First-principles data

1. Si-I, Sn–vacancy pair, charge -1, spin 1/2, about C2h symmetry, nucleus: Si with 3 Si at 2.34 to 2.40 Å and 1 Sn at 2.81 Å, 3.8 Å from the atom with the most spin, mean of 2 alike: HSE06 hybrid DFT (remark: sensitive to the k-mesh; rough, as it's sensitive to the k-mesh; the isotropic part lacks core polarization) ²⁹Si HFC A<sub>xx</sub> (principal value of smallest magnitude) 59.8 MHz, ²⁹Si principal hyperfine coupling constant (intermediate in magnitude) 60.2 MHz, ²⁹Si HF tensor principal value A<sub>ii</sub> (largest in magnitude) 74.3 MHz